DFT results

DFT-HSE06 predicts that a H–Ta defect pair (H(i)–Ta(Hf)) in hafnium oxide (HfO2) (Pca21) (charge -3, spin 1/2, about C1 symmetry, nucleus: Hf with 7 O at 2.04 to 2.27 Å, 3.47 Å from the atom with the most spin) (remark: the electron may be partly the host's own) has a Voronoi atomic spin population ρ of 0.002 electrons and an integrated d spin density inside the atomic PAW sphere of 0.002 electrons.